Computed values

niobium palladium phosphide Nb₅Pd₄P₄ (I4/m), (100) slab, top layer P, then Nb and NbPd by DFT (r2SCAN) → electron work function 4.34 eV
β-Si3N4 (P63/m), B on Si's site next to a vacancy of N by hybrid DFT (HSE06) → magnetic moment (q = +2) 0 μB, magnetic moment (q = 0) 0 μB
NbSbO4 (Pna21), W on Nb's site by r2SCAN with HSE06 band edges (remark: further charges may be stable) → N_unpaired (q = +1) 0.00, N_unpaired (q = 0) 1, N_unpaired (q = -1) 2
baddeleyite-type hafnium(IV) oxide, S replacing O next to Cu in an interstitial position (S_O–Cuᵢ) by hybrid DFT (HSE06) (remark: S_O–Cu_i(+7) may not be converged; the host may rearrange around S_O–Cu_i(+7); a level of S_O–Cu_i may be missing) → magnetic moment (q = +7) 0 μB
Ba5P2O2 (Ima2), P vacancy by r2SCAN+rVV10 with HSE06 band edges (remark: further charges may be stable) → photoluminescence linewidth at 300 K for recombination of a valence-band hole with the defect in charge state +1 0.33 eV
Ba8Rh3S (R-3m) by r2SCAN+rVV10 → exfoliation energy normalised by in-plane area 33.4 meV Å⁻², E_exf per atom 196 meV per atom, exfoliation energy from a more stable stacking 33.8 meV Å⁻², Fermi-level DOS of the isolated layer 1.04 per eV per atom, monolayer work function 2.43 eV
potassium dysprosium sulfide KDyS₂ (R-3m), N replacing S (N_S), at the chemical potential limit most favorable to the defect by r2SCAN+rVV10 with HSE06 band edges → defect formation energy E^f for a mid-gap Fermi level 1.53 eV
SrₓBa₁₋ₓBi₂Ta₂O₉ (x = 0.75) (I4/mmm), random solid solution by hybrid DFT (HSE06) (remark: The cell didn't keep the structure that is given, since the atoms of one kind of site moved 0.44 Å together, so its values are those of a distorted form) → E_g to the CB edge at the BZ-boundary k-point (0, 0, 1) 3.75 eV
beta-Cs₂I₄O₁₁, O self-interstitial (Oᵢ) by hybrid DFT (HSE06) → transition level ε(+1/+2) measured from the VBM 1.44 eV, transition level ε(+1/+2) measured down from the CBM 2.89 eV
Co₅Ir₃ intermetallic (C2/c), neutral Co monovacancy (V_Co), Wyckoff position 8f (0.25, 0.04, 0.74), in the Co-rich limit by DFT (r2SCAN) → formation enthalpy 1.80 eV
nickel palladium fluoride NiPdF₆ (R-3), (10-11) slab, top layer half a layer of Ni, then F by r2SCAN+U → change in distance of the outermost Ni atoms from the slab midplane on relaxation -1.45 angstrom
PdPoCl2 (P21/m) by r2SCAN+rVV10 → volume 24.1 Å³/atom
zinc-blende gallium monoarsenide, diffusion of the B_Ga-V_Ga complex, q=-3 by DFT (r2SCAN) (remark: this method missed its lab check) → E_mig for diffusion in three dimensions 2.94 eV
C4H6HgN8 (I41/a), (001) surface, ending in half a plane of Hg over N, 2 N (out of N2H), CN, H (out of N2H), H, H, C, half a plane of Hg and N by r2SCAN+rVV10 → change in distance of the outermost Hg atoms from the slab midplane on relaxation -1.33 angstrom
α-quartz silicon(IV) oxide, C replacing O next to Mg replacing Si (C_O–Mg_Si) by hybrid DFT (HSE06) (remark: C_O–Mg_Si(-3) may not be converged) → transition level ε(−3/−2) measured from the VBM 6.45 eV, transition level ε(−3/−2) measured down from the CBM 1.34 eV
barium titanium oxide Ba₄Ti₃O₁₀ (Fmm2), (010) slab, top layer BaO, then TiO₂, from the bulk band edges by DFT (r2SCAN) → E_vac − E_CBM 0.53 eV